Computed values

HSE06 hybrid DFT gives an interstitial Fe atom (Fe_i) in 3C-SiC (charge state 0, 2 unpaired spins) (remark: from a small supercell, whose images affect the defect strongly) a nearest-neighbor Fe–C distance of 1.84 Å, a bond-stretching force constant k between Fe and its nearest C neighbor of 16.2 eV/Å², an interatomic distance r between Fe and its 2nd–4th closest C atoms of 2.04 Å, a bond-stretching force constant between iron and each of its 2nd to 4th closest carbon atoms of 11.5 eV/Å², a Fe–Si distance to the 3 nearest Si neighbors of 2.22 Å and a longitudinal force constant ΦL(Fe–Si) for the 3 Si atoms nearest to Fe of 7.4 eV/Å².